Simulation summary

Within PBEsol, monoclinic GaIn2B2N5 in Cm, No. 8 (remark: doubtful) is found to have a static k value of 23.